La2YPdPt2Sn3 [Amm2]
functional: r2SCAN
electric field gradient Vzz at Pt: 33.4 ×10²¹ V/m²
η of the EFG at Pt: 0.10

Sc2C [P63/mmc]
functional: r2SCAN
T_Curie: 22 K
mean-field critical temperature: 23 K
Curie-Weiss temperature θCW: 23 K
width of the magnon spectrum: 110 meV

BaSr3Ni [Pmn21]
functional: r2SCAN+rVV10
size of the Ni NMR quadrupolar coupling CQ: 9.61 MHz
Ni NQR frequency ν_NQR (highest line): 4.81 MHz

Sc3IrO7 [C2221], Ir-193 Mossbauer data
functional: r2SCAN
nuclear quadrupole splitting of Ir: 4.04 mm/s
electric field gradient Vzz at Ir: 25.0 ×10²¹ V/m²
η of the EFG at Ir: 0.53

CaAl2SiO4(OH)4 [I41/a], at 300 K
functional: r2SCAN
κL,c: 5.1 W/(m·K)

NaCeF4 [I41/amd]
functional: r2SCAN+U shifted to the HSE06 gap
no(589 nm): 1.46
refractive index n in the crystallographic c direction at λ = 589 nm: 1.48

K2Os(OH)6 [P-1]
functional: r2SCAN shifted to the HSE06 gap
long-wavelength refractive index: 1.74
electronic contribution to the dielectric constant: 3.04
n at 589 nm: 1.79
double refraction at long wavelengths: 0.051
birefringence at a wavelength of 589 nm: 0.075
direct absorption edge (α = 1 μm⁻¹): 2.44 eV

C12H8Cl2N2 [P21/c]
functional: r2SCAN+rVV10 shifted to the HSE06 gap
Abbe no.: 10

cubic perovskite SrSiO3, Eu_Sr, in the growth limit that most favours this defect
functional: r2SCAN with HSE06 band edges
energy of defect formation with the Fermi level at the gap centre: -0.59 eV

Pb3ZrTi2O9 [Cm], Nb_Zr, in the growth limit that most favours this defect
functional: r2SCAN with HSE06 band edges
remark: further charges may be stable
E_f(q = +1, EF = E_VBM): -2.13 eV
E_f(q = 0, EF = E_VBM): 0.70 eV

rhombohedral perovskite LaAlO3, Hf_Al–Hf_Al pair
functional: HSE06
remark: the host may rearrange around Hf_Al–Hf_Al(-1)
pair binding energy for (Hf_Al–Hf_Al)^-1 from Hf_Al^+1 + Hf_Al^+1 + 3 e⁻ (> 0 is attractive): 0.98 eV

C13H9N4S3 [P-1]
functional: r2SCAN+rVV10
shortest C–H distance: 1.08 angstrom
shortest C–N distance: 1.31 angstrom
NN C–C separation: 1.38 angstrom
shortest N–S distance: 1.64 angstrom
shortest C–S distance: 1.73 angstrom

Zr2CrCo3 [R-3m]
functional: r2SCAN
quadratic spin-wave dispersion coefficient: 379 meV Å²
exchange stiffness parameter: 8.7 pJ/m

Sr2Ca2Bi2S [I4/mmm], holes
functional: HSE06 + SOC
max. power factor/τ (T = 600 K): 11 ×10¹⁰ W/(m K² s)
max. power factor/τ (T = 900 K): 19 ×10¹⁰ W/(m K² s)

AgAu3 [P63/mmc], Au-197 Mossbauer data
functional: r2SCAN
nuclear quadrupole splitting of Au: -0.43 mm/s
electric field gradient Vzz at Au: -3.96 ×10²¹ V/m²
η of the EFG at Au: 0.29

SrAu2ZnIn [I-4m2], Au-197 Mossbauer data
functional: r2SCAN
nuclear quadrupole splitting of Au: -1.76 mm/s
electric field gradient Vzz at Au: -15.4 ×10²¹ V/m²
η of the EFG at Au: 0.69

Ba3Zr2O7 [I4/mmm], Zr_i, in the growth limit that most favours this defect
functional: r2SCAN with HSE06 band edges
remark: further charges may be stable
energy of defect formation with the Fermi level at the gap centre: -0.88 eV

Cu2FeSnS4 [P-42m]
functional: r2SCAN
η of the EFG at Cu: 0.17

florenskyite (TiFeP)
functional: r2SCAN
Curie-Weiss temperature θCW: 255 K

Mg3Al2Si3O12 [Ia-3d], Ti on Al's site, in the growth that favours it most
functional: r2SCAN with HSE06 band edges
energy of defect formation with the Fermi level at the gap centre: 0.02 eV

Ag2AuGeSe4 [I-4]
functional: r2SCAN+rVV10
electric field gradient Vzz at Au: -3.68 ×10²¹ V/m²
η of the EFG at Au: 0.00
size of the Au NMR quadrupolar coupling CQ: 48.7 MHz
Au NQR frequency ν_NQR (highest line): 24.4 MHz

Ca2TmPaO6 [R3]
functional: r2SCAN
remark: 4f levels left out
formation energy with SOC: -3.695 eV atom⁻¹

PtSi3P2 [P1]
functional: r2SCAN
square root of the per-axis mean-square displacement (MSD) of Pt at 298 K: 0.056 angstrom
square root of the per-axis mean-square displacement (MSD) of Si at 298 K: 0.066 angstrom
square root of the per-axis mean-square displacement (MSD) of P at 298 K: 0.065 angstrom

GaTe [R-3m]
functional: HSE06 + SOC
ni at 300 K: 9.6e+12 cm^-3

Ni2RhAu [P4/mmm]
functional: r2SCAN + SOC
MAE per unit volume: 0.71 MJ/m³
magnetic anisotropy energy (MAE): 0.079 meV per magnetic atom
anisotropy field: 3.2 T
κ (magnetic hardness): 1.69
upper bound on (BH)_max: 63 kJ/m³

Y2Co14Ga3 [R3m]
functional: r2SCAN + SOC
MAE per unit volume: -0.35 MJ/m³
magnetic anisotropy energy (MAE): -0.039 meV per magnetic atom

Hf4Fe2Al5 [P2/m]
functional: r2SCAN + SOC
m_orb(Fe) for M ∥ b: 0.034 μ_B
iron orbital moment m_orb for the [1 0 −0.04] spin direction: 0.046 μ_B

NbPtSi [P-62m]
functional: r2SCAN
electric field gradient Vzz at Pt: 10.0 ×10²¹ V/m²
η of the EFG at Pt: 0.70

MgAl2SiN4 [I-42m]
functional: r2SCAN
remark: signs depend on the cell's orientation
ionic contribution to the Pockels coefficient r63: -0.87 pm/V
ionic contribution to the Pockels coefficient r41: -0.65 pm/V

CoIr2 [Immm]
functional: r2SCAN
size of the Ir NMR quadrupolar coupling CQ: 80.2 MHz
Ir NQR frequency ν_NQR (highest line): 44.2 MHz

Zr3Ru2IrGa3 [P-62m]
functional: r2SCAN
electric field gradient Vzz at Ir: 35.3 ×10²¹ V/m²
η of the EFG at Ir: 0.00
size of the Ir NMR quadrupolar coupling CQ: 697 MHz
Ir NQR frequency ν_NQR (highest line): 349 MHz

Sr2Au [Pnma], Au-197 Mossbauer data
functional: r2SCAN
nuclear quadrupole splitting of Au: -0.77 mm/s
electric field gradient Vzz at Au: -6.34 ×10²¹ V/m²
η of the EFG at Au: 0.95